{"compound": "Pt₃Zr₂Mg₂", "space_group": "R3m", "method": "r2SCAN", "volume [Å³ per atom]": 18.8}
{"compound": "V₅P₂N", "space_group": "Pbam", "method": "r2SCAN", "elastic constant (C44) [GPa]": 192, "elastic constant (C55) [GPa]": 162, "elastic constant (C66) [GPa]": 95.4}
{"compound": "Ra₂PoF₂", "space_group": "I4/mmm", "method": "r2SCAN shifted to the HSE06 gap+SOC", "theoretical onset above band gap [eV]": 0.14, "onset of direct absorption at 10 per μm [eV]": 3.03, "direct absorption at 589 nm [per μm]": 1.3, "efficiency of an ideal solar cell 0.5 μm thick by direct absorption [%]": 20.4}
{"compound": "Am₄OBr₆", "space_group": "P6₃mc", "method": "HSE06", "theoretical least direct gap [eV]": 1.84}
{"compound": "C4H6Cl2N2OV", "space_group": "P-1", "method": "HSE06", "sizes of the largest moments within atomic spheres (V) [μB]": 0.68, "sizes of the largest moments within atomic spheres (O) [μB]": 0.12}
{"compound": "AlCa₂O₃Cl", "space_group": "P4/nmm", "method": "r2SCAN+rVV10", "theoretical band gap [eV]": 4.44}
{"compound": "AuPtCa₂", "space_group": "Amm2", "method": "r2SCAN", "elastic constant (C44) [GPa]": 22.2, "elastic constant (C55) [GPa]": 34.6, "elastic constant (C66) [GPa]": 36.8}
{"compound": "CeP2", "space_group": "P21/c", "method": "r2SCAN", "magnetisation [T]": 0.17, "spin polarisation at Fermi level [%]": 79}
{"compound": "Rh₂NiYB", "space_group": "P4/mmm", "method": "r2SCAN", "energy of formation [eV per atom]": -0.74}
{"compound": "Zr2Nb3Ga4", "space_group": "P21/c", "method": "r2SCAN", "energy of formation [eV per atom]": -0.58}
{"compound": "NbTi₂B₆", "space_group": "P6/mmm", "method": "r2SCAN", "permittivity at 633 nm (ε1)": 0.44, "permittivity at 633 nm (ε2)": 21}
{"compound": "Rh₄NbSc₃", "space_group": "P4/mmm", "method": "r2SCAN", "states at the Fermi level per eV per atom of its element (Sc 3d)": 0.26, "states at the Fermi level per eV per atom of its element (Nb 4d)": 1.66, "states at the Fermi level per eV per atom of its element (Rh 4d)": 0.44}